Simulation summary

| Formula | Space group | Case | Functional | Remark | Surface energy [J/m²] |
|---|---|---|---|---|---|
| LaRhNiGa2 | P4/nmm | (100) surface, 4.3 Å film | hybrid DFT (HSE06) | doubtful: it includes the strain energy of another functional's geometry | 1.19 |
| orthorhombic Zr₂TiIr₂In₃ | Amm2 | (010) surface plane, film 19.3 angstroms in thickness | DFT (LDA) | doubtful: it includes the strain energy of another functional's geometry | 2.17 |
| tetragonal Zr₂Ti₂VN₅ | I4mm | (110) surface plane, film 6.5 angstroms in thickness | PET-OMat-S (machine-learned potential) | - | 0.97 |
| La3Cu2Zn | P4/mmm | (110) surface, 10.3 Å film | DFT (r2SCAN) | - | 0.81 |
| tetragonal GaAlSb₂ | I-42d | (110) surface plane, film 13.0 angstroms in thickness | MS0 | doubtful: it includes the strain energy of another functional's geometry | 0.65 |
| cubic AgInBi | F-43m | (110) surface plane, film 7.2 angstroms in thickness | HSE03 | doubtful: it includes the strain energy of another functional's geometry | 0.39 |
| GaAl4As2Sb3 | Cm | (010) surface, 4.2 Å film | hybrid DFT (HSE06) | - | 0.53 |
| monoclinic Ba₂Ir₃O₈ | C2/m | (110) surface plane, film 5.6 angstroms in thickness | DFT-PBEsol | - | 0.73 |
| orthorhombic Sr₅CaZn₆ | Cmmm | (100) surface plane, film 8.0 angstroms in thickness | PET-MAD-S 1.6 (machine-learned potential) | - | 0.60 |
| monoclinic Sr₃PdCu | P2₁/m | (100) surface plane, film 14.1 angstroms in thickness | SevenNet-0 (machine-learned potential) | - | 0.31 |
| tetragonal tantalum diboride | I4₁/amd | (100) surface plane, film 4.8 angstroms in thickness | HISS | doubtful: it includes the strain energy of another functional's geometry | 3.03 |
| rhombohedral Y₄RuCu₂Zn | R-3m | (11-20) surface plane, film 9.7 angstroms in thickness | r²SCAN+D3(BJ) | doubtful: it includes the strain energy of another functional's geometry | 1.41 |